Simulation summary

Ge_3≡Ge• + F near the HfO2/Ge(001) interface, in the germanium, 0.4 Å away from interface 1 with HfO2, top (001) face; r2SCAN (remark: one site in one model; the site was built around H, so may be tight; a lower structure may be missing; not checked against measurements); energy change on passivation, with atoms exchanged with F2 molecules and the Fermi level at the centre of the germanium band gap (negative if energy is released): -4.04 eV; passivation energy with HF, releasing 1/2 H2 (negative if exothermic, Fermi level at Ge midgap): -1.22 eV
the reaction Ru(cyclo[CH2CHCHCHCHCH])* → Ru* + cyclo[CH2CHCHCHCHCH]* on Ru(0001); r2SCAN+rVV10//rev-vdW-DF2 (remark: this method puts whole depositions too far uphill); reaction energy at infinite separation of the adsorbed species: -0.51 eV